{"formula": "tetragonal Hf3SiO8", "sg": "I-42m, No. 121", "xc": "r2SCAN", "mass density [g/cc]": 9.10, "energy relative to the most stable decomposition products [meV/atom]": 60, "crystal binding energy relative to isolated atoms [eV/atom]": 7.46}